[r²SCAN] intermetallic FeCo₄Pt in P-6: volume = 11.8 Å³/atom
[r²SCAN] Gd₂Mg₂O₅ (gadolinium magnesium oxide) in R-3m: net magnetic moment = 0.00 μB/atom